DFT results

formula & space group & functional & remark & E$_{f}$ [eV atom⁻¹] \\
\hline
YNiF5 & C2/c & PBEsol & not the ground state & -3.02 \\
LaLu$_{3}$O$_{4}$Bi$_{4}$S$_{8}$ & No. 107 & SevenNet-0+D3(BJ) (machine-learned potential) & - & -1.86 \\